Calculations on BAl3P3As (Pmm2) with r2SCAN yield an E_f of -0.44 eV atom⁻¹. Calculations on AsLa4NSb2 (P2/m, no. 10) with PBEsol yield an E_f of -1.17 eV atom⁻¹. Calculations on Cl6Cs2HgSn (R-3, no. 148) with PBEsol yield an E_f of -1.39 eV atom⁻¹. Calculations on PdPtZnZr (F-43m, no. 216) with SevenNet-0 (machine-learned potential) yield an E_f of -0.75 eV atom⁻¹. Calculations on Pb2SnS2Se (P3m1) with HSE06 yield an E_f of -0.49 eV atom⁻¹. With PBEsol, we obtain for WTiSiGe3 (Amm2) an E_f of -0.29 eV atom⁻¹. Calculations on O2Si (Ibam, no. 72) with r²SCAN+D3(BJ)-ATM yield an E_f of -3.03 eV atom⁻¹. In the lab, O2Si (phase not stated) shows a formation enthalpy of -910.9 kJ/mol, or -3.147 eV/atom (298 K). With HSE06, we obtain for La2NbAsO8 (I-4m2) an E_f of -2.86 eV atom⁻¹. Calculations on BIn3P3Sb (Amm2, no. 38) with PET-MAD-S 1.6 (machine-learned potential) yield an E_f of -0.14 eV atom⁻¹. Calculations on BBiO4Sr (C2/m, no. 12) with SevenNet-l3i5 (machine-learned potential) yield an E_f of -2.21 eV atom⁻¹. With r2SCAN, we obtain for ordered RbTa0.5Nb0.5S3 (Imm2, no. 44) an E_f of -1.25 eV atom⁻¹. With r2SCAN, we obtain for hollandite TiO2 (I4/m) an E_f of -3.27 eV atom⁻¹. Experimentally, TiO2 (phase not stated) has a formation enthalpy of -944.7 kJ/mol (298 K). With SevenNet-l3i5 (machine-learned potential), we obtain for NbSiZn2 (P4/mmm, no. 123) (remark: doubtful: it relaxed to a cell whose proportions differ from the given one's by over 8%) an E_f of -0.27 eV atom⁻¹. Calculations on ordered Cs0.5K1.5AuSb (Pm, no. 6) with PBEsol yield an E_f of -0.47 eV atom⁻¹. With r2SCAN, we obtain for ordered Cd0.2Hg0.6Zn0.2Te (R3m, no. 160) an E_f of -0.33 eV atom⁻¹. Calculations on Ti6Al2O (Fm-3m) with r2SCAN yield an E_f of -0.92 eV atom⁻¹.